First-principles data

r2SCAN+rVV10 gives SiH2/Ru(0001), clean surface (coverage 0.99 × 10¹⁴ cm⁻², molecular state) (remark: partly dissociated, with a bond stretched by over 18%; at best metastable, as a reacted form is lower in r2SCAN+rVV10) a shortest bond from adsorbate Si to surface Ru of 2.36 Å, a shortest bond from adsorbate H to surface Ru of 1.69 Å and a largest Si-H bond length change upon adsorption of 0.283 Å.